{"compound": "H:Si(111) surface", "system": "reaction SnCl4(g) + H* → SnCl3* + HCl(g) (exchange with a surface group; the two bonds swap partners) at a surface Si atom, lateral cell size 1.15 nm²", "method": "transition-state theory on RPBE//r2SCAN+rVV10", "remark": "not checked against measurements; other bonds change too", "decadic logarithm of the rate of passage over the barrier (s⁻¹ per empty site) starting from gas at 1 Torr and 400 °C": -16.6, "decadic logarithm of the rate of passage over the barrier (s⁻¹ per empty site) starting from gas at 1 Torr and 600 °C": -12.3, "decadic logarithm of the rate of passage over the barrier (s⁻¹ per empty site) starting from gas at 1 Torr and 800 °C": -9.5, "decadic logarithm of the rate of passage over the barrier (s⁻¹ per empty site) starting from gas at 1 Torr and 1000 °C": -7.6}
{"compound": "α-quartz SiO2(0001) with 9.7 OH per nm², all in geminal Si(OH)2 pairs", "system": "etch step (*O)SiF3 + HF(g) → *OH + SiF4(g) (HF breaking the last Si-O back bond; once the site has reacted with 1 HF), A = 1.44 nm² per surface cell", "method": "transition-state theory on ωB97M-V//r2SCAN+rVV10", "remark": "r2SCAN+rVV10 missed its lab check on barriers; a higher saddle may lie on the way", "log10 of the rate in s⁻¹ at which a free site reacts over the barrier with the gas at 1 Torr, 25 °C": -16.1, "log10 of the rate in s⁻¹ at which a free site reacts over the barrier with the gas at 1 Torr, 250 °C": -8.6, "log10 of the rate in s⁻¹ at which a free site reacts over the barrier with the gas at 1 Torr, 600 °C": -4.5, "log10 of the unimolecular rate constant in s⁻¹ at 25 °C, adsorbed state to transition state": -12.9, "log10 of the unimolecular rate constant in s⁻¹ at 250 °C, adsorbed state to transition state": -2.4, "log10 of the unimolecular rate constant in s⁻¹ at 600 °C, adsorbed state to transition state": 3.2}